formula  space group  system  theory  remark  result
Sc$_2$LiGa$_2$  P4/mbm  -  r2SCAN meta-GGA  -  volume 19.2 Å³ per atom
Sc6SbAs3S2  P-1  W substituting for Sc (next to 3 As, 2 S and 1 Sb), 1 in 18  DFT (PBEsol)  doubtful: this method may have relaxed the cell to another structure than the given one  N(E) within ~0.4 eV of E$_F$ 0.353 states/eV per atom